Calculated properties

crystal; space group; system; experimental value; theory; remark; result
CoFe3; Cmmm, #65; (010) face, 8.1 Å film; -; WC; -; "near-Fermi-level density of states (DOS, window half-width ≈ 0.2 eV) 0.919 states/eV per atom; spin polarization ratio near the Fermi energy -48.54 %; maximum atom-resolved spin moment 2.762 μ_B"
fcc nickel; -; (001) face, 5.2 Å film; -; PW91; -; magnetic moment per atom 0.70 Bohr magnetons per atom
V6FeNi; Pm-3; -; -; LAK; -; calculated bandgap 0.00 eV
Ni5Pd; C2/m, #12; (100) face, 15.1 Å film; -; PBEsol; -; "near-Fermi-level density of states (DOS, window half-width ≈ 0.2 eV) 1.709 states/eV per atom; spin polarization ratio near the Fermi energy -78.78 %; maximum atom-resolved spin moment 0.815 μ_B"
Al4MgZnO8; F-43m; -; -; rigid-ion Morse (force field); -; "isotropic shear modulus μ (Hill approximation) 83.64 GPa; VRH Young's modulus 222.6 GPa; frequency of the highest optical mode at Γ in the computed cell 951.5 cm^-1; alloy formation enthalpy from the Fd-3m parent compounds Al2ZnO4 and Al2MgO4 0.031 meV/atom; Poisson's ratio from the Hill-averaged bulk and shear moduli 0.331; longitudinal wave velocity of the polycrystalline aggregate 8.946 km s⁻¹"
InI (indium(I) iodide); Cmcm, #63; -; formation enthalpy = -116.3 kJ/mol (298 K); PBEsol; -; ΔHf -0.59 eV per atom
PdSi2Ti; Pmn21, #31; (100) face, 7.8 Å film; -; PW91; doubtful: it includes the strain energy of another functional's geometry; surface energy σ 1.04 J m⁻²
ScVAs2Cl2; Pm; sheet, 2 layers; -; LDA; doubtful; work function φ 5.03 eV
MoSSe; P-6m2, #187; under -0.75% of biaxial strain in the (0001) plane; -; rev-vdW-DF2; -; "lattice parameter a 3.185 Å; c lattice constant 12.78 Å"
tetragonal tungsten(VI) oxide; P4/nmm, #129; neutral oxygen-site vacancy (next to 1 W), 32-atom cell, O-rich; -; LDA; doubtful: it includes the strain energy of another functional's geometry; energy of formation 4.31 eV
In3NiPd; P3m1, #156; (11-20) face, 6.7 Å film; -; PBEsol; -; work function φ 4.42 eV
post-perovskite calcium iridate; -; -; -; PBE; -; "near-Fermi-level density of states (DOS, window half-width ≈ 0.4 eV) 0.451 states/eV per atom; spin polarization ratio near the Fermi energy -19.58 %; maximum atom-resolved spin moment 0.338 μ_B"